Simulation summary

Crystal  Symmetry  Functional  Density of states within about 0.4 eV of the Fermi level [states/eV per atom]
LaAuAl  Imm2  r2SCAN  0.558